Computed values

| Crystal | Symmetry | Case | experimental value | Functional | Remark | Calculated band-gap energy [eV] |
|---|---|---|---|---|---|---|
| ScSbSe<sub>2</sub>Te | - | free-standing 2D crystal | - | hybrid DFT (HSE06) | - | 1.62 |
| SnGe<sub>7</sub>Si<sub>2</sub> | R3m | +2.25% biaxial strain in the (0001) plane, other dimensions held | - | vdW-DF | - | 0.00 |
| Na<sub>6</sub>CTe | R-3m | - | - | TPSS | - | 0.00 |
| LaYO<sub>3</sub> | P3m1 | +2% biaxial strain in the (0001) plane | - | GW (G0W0 from PBE) | - | 5.49 |
| ZrPtSe<sub>4</sub> | P-3m1 | - | - | r2SCAN+rVV10 | doubtful: the gap is so narrow that the bands may be crossed or inverted | 0.13 |
| TaW<sub>3</sub>Si<sub>8</sub> | Pmmm | +3% biaxial strain in the (001) plane | - | DFT (PBE) | - | 0.00 |
| KTaO<sub>3</sub> | Pm-3m | +0.8% biaxial strain in the (111) plane | KTaO3 (Pm-3m): band gap 3.6 eV (n-type) | GW (G0W0 from LDA) | - | 3.51 |
| B3 BeTe | - | - | band gap 2.8 eV (indirect) | hybrid DFT (HSE06) | - | 2.62 |
| 2H-SnS2 | P-3m1 | +2.4% biaxial strain in the (0001) plane, other dimensions held | unstrained SnS2 (hexagonal, P-3m1): band gap 2.3 eV | vdW-DF-cx | - | 1.00 |
| rhombohedral BaTiO<sub>3</sub> | R3m | +2.4% biaxial strain in the (0001) plane, other dimensions held | unstrained BaTiO3 (tetragonal, P4mm): band gap 3.2 eV (approximate) | GW (G0W0 from LDA) | - | 4.49 |
| YScAlN<sub>3</sub> | C2/m | at 6 GPa | - | DFT (LDA) | - | 0.22 |
| 4H-SiC | - | at 6 GPa | SiC (4H, P63mc) at ambient pressure: band gap 3.26 eV (below 5 K) | PBE+D4 | - | 2.41 |
| Na<sub>2</sub>AgSbBr<sub>6</sub> | Fm-3m | - | - | LAK | - | 1.23 |
| HfGeSi<sub>2</sub>O<sub>8</sub> | I-4m2 | - | - | HSE03 | - | 2.67 |
| Pb<sub>2</sub>ZrTiO<sub>6</sub> | Pmm2 | -1.5% uniaxial strain along [010] | - | PBEsol0 | - | 4.03 |
| AgCuBr<sub>2</sub> | P-4m2 | - | - | HSE03 | - | 1.95 |